Computed values

interstitial F at the coincidence interface of Al3Sc(111) with Si-terminated 3C-SiC(111) (one solute atom per 1.16 nm², with SiC strained 4.1% and 4.1% to fit a 4:13 surface-cell match at 13.9° rotation) was studied in r2SCAN (remark: not checked against measurements; an idealized interface, with no sites tried inside the SiC; the conductor would break within itself first; includes a transfer of charge that parted faces wouldn't have), where its free-surface segregation energy from an interstitial site in bulk Al3Sc (negative if bound) (solute on the SiC fracture surface) equals -3.63 eV.